DFT results

formula; symmetry; case; functional; remark; result
Si; #227; substitutional Cd on the Si site at a perfect screw dislocation, Burgers vector 1/2⟨110⟩, line along ⟨110⟩, core structure: glide set, reconstructed with a double period, one defect per 15.4 Å of line; dielectric-dependent r²SCAN hybrid on r²SCAN geometries; the same calculation in r2SCAN missed its lab check; binding energy to the dislocation (positive if they attract, Fermi level at mid-gap, charge 0 at the core and -1 in the bulk) 1.29 eV
SiC; #216; O dopant on the C sublattice at the Si-core Lomer dislocation (pure edge), Burgers vector 1/2⟨110⟩, line along ⟨110⟩, glide plane (001), core structure: 5/7 ring, one defect per 12.3 Å of line; DFT-r2SCAN; "this method missed its lab check in Si; the crystal between the cell's cores is strongly sheared"; "binding energy to the dislocation (positive if they attract, Fermi level 0.34 eV above the valence band) 1.48 eV; binding energy to the dislocation (positive if they attract, Fermi level 1.66 eV above the valence band) 1.99 eV"
GaAs; F-43m; interstitial F at the As core of the Lomer edge dislocation, Burgers vector 1/2⟨110⟩, line along ⟨110⟩, glide plane (001), core structure: 5/7 ring, one defect per 16.0 Å of line; dielectric-dependent r²SCAN hybrid on r²SCAN geometries; "the same calculation in r2SCAN missed its lab check in Si; includes the potential of a charged line, which depends on the cell; the crystal between the cell's cores is strongly sheared"; binding energy to the dislocation (positive if they attract, charge -1) 1.43 eV